DFT-PBEsol predicts that Ca2Ag3Au5P4 (space group Pm) (remark: doubtful: the cell and its end members may not have kept one structure) has a formation energy referenced to the P42/mnm phases of CaAg4P2 and CaAu4P2 of -17.09 meV per atom.